Formula & Case & Method & Remark & Height above the adsorbate-free surface's top heavy atom [Å] \\
\hline
clean (001) face of TiSi₂ in the C54 structure & C atom (bonded to 3 H and N; one of 6 alike) of intact adsorbed HfCp(NMe2)3, adsorption density 0.64 nm⁻² & r2SCAN+rVV10 & the thin slab distorts; the surface is metastable, as it has a lower form; partly dissociated, with a bond stretched by over 18%; at best metastable, as a reacted form is lower & 2.9 \\
pristine (001) facet of m-HfO₂ & Si atom (bonded to N and 3 C; Si-N 1.72 Å, Si-C 1.85 to 1.93 Å) of intact adsorbed SiMe3(NHSiMe3), adsorption density 0.95 nm⁻² & r2SCAN+rVV10 & the surface is metastable, as it has a lower form; at best metastable, as a reacted form is lower; a bond of the surface opens & 2.6 \\
clean Ge(100)-p(2×2) with buckled dimers & I atom (bonded to Hf, and to Ge of the surface; I-Hf 2.75 Å, I-surface Ge 2.90 Å) of intact adsorbed HfI4, adsorption density 0.78 nm⁻² & r2SCAN+rVV10 & - & 2.1 \\
OH/H-terminated Si₀.₅Ge₀.₅(100) (OH on Si and H on Ge of each dimer, alternating sides along the row) & F atom (bonded to Si of the surface; F-surface Si 1.59 Å) of reacted ClF3 (split into Cl (on Si) and 3 × F (on Si)), adsorption density 0.82 nm⁻² & r2SCAN+rVV10 & one random arrangement of the alloy; other products may be lower & 0.1 \\